First-principles data

hydroxyl-covered monoclinic HfO2(001) with a bridging OH density of 7.6 × 10¹⁴ cm⁻², surface Hf atom (bonded to 6 O, and to F of the adsorbate; 1.0 Å below the adsorbate-free surface's top heavy atom) beside reacted HF (split into F (on Hf) and H (on O)), θ = 0.95 nm⁻² | PBEsol ΔSCF on r2SCAN+rVV10 geometries (remark: its lab check passed, but had no case like this; other products may be lower; less sure for a transition metal in a compound) | Hf 4f7/2 binding energy shift relative to the substrate peak 0.41 eV